Crystal & Symmetry & Case & Method & V/N [Å³/atom] \\
\hline
monoclinic ordered W0.5Mo0.5 & P2_1/m & - & EAM (force field) & 15.8 \\
trigonal HfTiMo2CN3 & P3m1 & uniaxial strain ε = +3.6% along [1-100] & PET-OMAD-S (machine-learned potential) & 10.5 \\